First-principles data

Task: estimate the PBEsol result for KAg2Cu3P2 (R-3m, #166).
Answer: compression modulus 33 GPa